DFT results

| Formula | Space group | Case | Method | Remark | Result |
|---|---|---|---|---|---|
| Mo1 N1 | No. 62 | vacancy-mediated Nb diffusion, on Mo's site, paired with a vacancy of Mo, axes b < c < a, rich limits set by the pure elements or spontaneous vacancies, ignoring other compounds | optB86b-vdW on r²SCAN geometries | the same calculation in r2SCAN missed its lab check; the perfect host can distort, which makes this less sure; diffusion in real samples may be far faster | E$_{a}$ for diffusion, equilibrium c$_{v}$, Mo-rich 4.02 eV; E$_{a}$ for diffusion, equilibrium c$_{v}$, N-rich 2.95 eV |
| NbN | P-6m2 | Au migration by the vacancy mechanism, on N's site, paired with a vacancy of N, rich limits set by the pure elements or spontaneous vacancies, ignoring other compounds | optB86b-vdW on r²SCAN geometries | the same calculation in r2SCAN missed its lab check; diffusion in real samples may be far faster | E$_{a}$ for diffusion, equilibrium c$_{v}$, Nb-rich 4.35 eV; E$_{a}$ for diffusion, equilibrium c$_{v}$, N-rich 7.03 eV |
| Ru1 Ti1 | No. 221 | vacancy-mediated Ca diffusion, on Ti's site, paired with a vacancy of Ti, rich limits set by the pure elements or spontaneous vacancies, ignoring other compounds | r²SCAN | this method missed its lab check; may not be converged with the cell's size; an upper bound; diffusion in real samples may be far faster | E$_{a}$ for diffusion, equilibrium c$_{v}$, Ru-rich 4.74 eV; E$_{a}$ for diffusion, equilibrium c$_{v}$, Ti-rich 6.43 eV |
| Al2 Pt1 | No. 225 | vacancy-mediated In diffusion, on Al's site, paired with a vacancy of Al, rich limits set by the pure elements or spontaneous vacancies, ignoring other compounds | PBEsol on r²SCAN geometries | the same calculation in r2SCAN missed its lab check; diffusion in real samples may be far faster | E$_{a}$ for diffusion, equilibrium c$_{v}$, Pt-rich 1.96 eV; E$_{a}$ for diffusion, equilibrium c$_{v}$, Al-rich 3.25 eV |